Formula & Symmetry & Case & Method & Remark & Result \\
\hline
Cu$_2$SeP & R-3m & - & PBE+D3 & - & density of states within about 0.2 eV of the Fermi level 0.525 states/eV per atom; mean Fermi velocity 7.237 10⁵ m/s \\
ordered NbMo$_{0.5}$W$_{0.5}$S$_4$ & - & two-dimensional structure, biaxial strain ε$_∥$ = -0.5% & DFT-LDA & doubtful: the gap is so narrow that the bands may be crossed or inverted & theoretical smallest direct gap 0.172 eV \\
NiAs-type molybdenum mononitride & - & sheared by +2.25% between the [1-100] and [11-20] axes & DFT (PBE) & - & density of states within about 0.2 eV of the Fermi level 0.469 states/eV per atom; mean Fermi velocity 7.027 10⁵ m/s \\
TiMo2ReTe8 & P-6m2 & at 2 GPa & rev-vdW-DF2 & - & density of states within about 0.4 eV of the Fermi level 0.446 states/eV per atom \\